DFT results

hexagonal BaCu₃Pt₂ in P6/mmm was studied in LDA, where its density of states within about 0.2 eV of the Fermi energy equals 0.320 states/eV per atom. Within MACE-MPA-0 (machine-learned potential), cubic Cd₄Mo in Im-3m (lattice parameters set to MoIn₄ values) is found to have a lowest optical-branch frequency at the BZ center (negative for an imaginary mode) of 18.00 1/cm. trigonal BeSSe₃Zn₃ in P3m1 was studied in PET-MAD-S 1.6 (machine-learned potential), where its elastic constant C44 equals 29.05 GPa, its Poisson's ratio νH in the Hill approximation equals 0.282, its speed of sound (longitudinal, polycrystalline) equals 4.849 km s⁻¹, its aggregate shear-wave velocity VS equals 2.671 km s⁻¹ and its elastic Debye temperature θD equals 323.3 K. Within r²SCAN, tetragonal CuHfZnZr in P4mm is found to have a V/N of 17.5 Å³/atom. orthorhombic Be₂N₃P in Cmc2₁ (+1.5% [001] uniaxial strain, lateral dimensions fixed) was studied in HISS, where its calculated Eg equals 7.07 eV. AgInSeS in I212121 was studied in HSE06, where its V/N equals 26.4 Å³/atom. beta-trisilicon tetranitride (-2.25% [11-20] uniaxial strain) was studied in r²SCAN, where its strain-induced change in total energy equals 5.599 meV per atom and its uniaxial stress (+ tensile, − compressive) equals -7.555 GPa. Rh in P63/mmc (-1% biaxial strain in the (0001) plane) was studied in r²SCAN, where its (ρλ)_ab equals 4.295 10⁻¹⁶ Ω m², its out-of-plane (c-axis) ρλ product equals 3.332 10⁻¹⁶ Ω m², its strain-induced change in total energy equals 4.812 meV per atom and its average of the two in-plane principal stresses (tension taken as positive) equals -6.095 GPa. cubic Be₃Te₄Zn in P-43m was studied in r²SCAN, where its V/N equals 24.1 Å³/atom. Within LAK, trigonal InSbSn in P3m1 (-1.5% [0001] uniaxial strain) is found to have a V/N of 33.4 Å³/atom. Within HSE06, trigonal AlIn₂La₃ in P-3m1 is found to have a V/N of 29.8 Å³/atom. tetragonal ordered Cd₀.₅Zn₀.₅Te in P-4m2 was studied in PBEsol, where its V/N equals 31.0 Å³/atom.